rock salt-type GaN:Cr (16.7% of cations), stress-free, one quasi-random Ga40Cr8N48 cell
functional: r2SCAN
remark: the same calculation in r2SCAN+rVV10 missed its lab check; an electronic state is unsure
total energy difference with respect to the wurtzite phase: 563.5 meV per formula unit

gaseous NFCl, name: chlorofluoronitrogen
functional: G0W0@ωB97X-D3(BJ)//ωB97X-D3(BJ)
remark: not checked against measurements
IE of occupied level 13, numbered from the top with degenerate levels merged: 24.2 eV
IE of occupied level 14, numbered from the top with degenerate levels merged: 29.1 eV
IE of occupied level 15, numbered from the top with degenerate levels merged: 29.6 eV
IE of occupied level 16, numbered from the top with degenerate levels merged: 39.7 eV

amorphous mixed oxide of indium, gallium and zinc in the atomic proportions 2:1:2, Zn atom (bonded to 4 O; 3.87 Å from the defect) at an O vacancy holding two H (charge +2; as one H on metal and a hydroxyl; the missing O was bonded to 3 In and 1 Zn; nearest metals Zn at 1.9 Å, In at 2.1 Å, In at 2.2 Å, Ga at 3.7 Å and In at 3.8 Å)
functional: r2SCAN
remark: not checked against measurements; a learned potential made the glass; without the cell's charged background, about 0.2 eV higher per unit of positive charge; with the core hole its sign may differ
ΔE_B(Zn 1s, initial state) with respect to the pristine-film Zn average: -0.04 eV
Zn 1s BE shift (initial state only, same atom, defective minus pristine): -0.08 eV

Si-centred dangling bond with O₂Si back-bonds near the interface of SiO2 grown on Si(110), 1.4 Å into the amorphous SiO2 from interface 1, total charge 0, reaction: Si-Cl + H2O → Si-OH + HCl
functional: HISS
remark: one path at one site in one model; not checked against measurements
reactant-state energy measured from the neutral passivated site and a gas-phase H2O molecule at infinite separation: -0.16 eV
final-state energy relative to the isolated neutral passivated site and gas-phase H2O: -0.16 eV

iridium interstitial in amorphous Zr2Al2O7, charge -1, mean over cells' lowest sites
functional: r2SCAN
remark: this method missed its lab check; a learned potential made the glass
distance from Ir to its nearest neighbor: 2.05 Å

a-Nb2O5, reaction Nb-O + HBr → Nb-Br + H-O of one molecule with one Nb-O bond, at one 2.01 Å bond picked as typical, with the attacked Nb bonded to 5 O, and the leaving O to 2 Nb at an angle of 141° to the bond
functional: r2SCAN+rVV10
remark: a learned potential made the glass; the molecule splits at another bond first; the attacked bond doesn't fully break
calculated HOMO–LUMO gap of the product cell at Γ: 2.73 eV

amorphous Si30B8O72 (borosilicate glass, 4 B : 15 Si), one NH3 molecule
functional: transition-state theory on rev-vdW-DF2 on r2SCAN+rVV10 geometries
remark: not checked against measurements; the glass is a bond-switching model; may hold only below about 10^-2 Pa; uncertain by an order of magnitude or more; a real film may be far more permeable; in some cells a lower path may be missing
5-cell median of log₁₀ permeability at 25 °C in the dilute limit, with permeability in mol·m/(m²·s·Pa): -28.4

amorphous mixed oxide of indium, gallium and zinc in the atomic proportions 1:4:1, Ga atom (bonded to 4 O at 1.82 to 1.86 Å) (the 3rd highest in coupling of 3 such), defect-free, quenched sample 3
functional: r2SCAN with semicore states
remark: such values missed their lab check; a learned potential made the glass
C_Q(⁷¹Ga): -8.6 MHz

reaction SiH3CH3* → SiH2CH3* + H* on Ni-terminated δ-Ni2Si(100) (axes b < a < c) precovered with 2.9 PF3 per nm², 1.05 nm² cell
functional: rev-vdW-DF2
remark: this method missed its lab check on clean surfaces' barriers; it may split as it lands; the layer rearranges into a higher form than its reference, and a lower one may exist
activation energy from the adsorbed reactant: 0.26 eV

the reaction SiClI3* → SiClI2* + I* on Co/Si-terminated CoSi2(110)
functional: optB88-vdW//rev-vdW-DF2
remark: the same calculation in rev-vdW-DF2 missed its lab check
activation energy from the adsorbed reactant: 0.08 eV
saddle-point energy with respect to the gaseous reactant: -1.12 eV

reaction Al(N(CH3)2)2I* → Al(N(CH3)2)2* + I* on Al/Cu-terminated θ-CuAl2(101)
functional: RPBE//rev-vdW-DF2
remark: this method puts whole depositions too far uphill
energy change of the surface reaction, each species adsorbed on its own: 0.15 eV

the aqueous cleavage of the Hf-O bond of Hf(OSiH3)2(OH)-OSiH3 (a cluster model of a silicate of Hf) by H3PO4, 3 further explicit waters, etchant at 1 mol/L, a path on which the metal first binds the new group
functional: ωB97M-V/C-PCM//B3LYP-D4
remark: this method missed its lab check; includes the metal's uptake of water; the metal may hold too few waters; forms with a further bridge, which can be much lower, were left out
relative Gibbs energy of the post-reaction complex (25 °C, separated reactants as zero): -74.2 kJ mol⁻¹